Simulation summary

Calculations on SrHg2In2 (I4/mmm) with r2SCAN yield an average volume per atom of 27.2 Å^3/atom.

Calculations on TiNi2Si (Fm-3m) with r²SCAN+rVV10 yield an average volume per atom of 11.8 Å^3/atom.